interstitial H in amorphous In-Ga oxide (In:Ga = 1:2) was studied in HSE (remark: a learned potential made the glass; not checked against measurements; some of its traps are shallow in r2SCAN, and may ionise in a larger cell), where its SD over sites of E(OH beside 2 trapped e⁻) − E(hydride) at q = -1 equals 0.39 eV.